Ga2Al2TeSeS2 (Pm) by LDA (remark: doubtful: it includes the strain energy of another functional's geometry) -> enthalpy of mixing ΔH_mix from the P3m1 end members GaAlTeS and GaAlSeS 1.707 meV/atom
Ga4Al4TeSe3S4 (P3m1) by M06-SX (remark: doubtful: it includes the strain energy of another functional's geometry) -> enthalpy of mixing ΔH_mix from the P3m1 end members GaAlTeS and GaAlSeS 1.550 meV/atom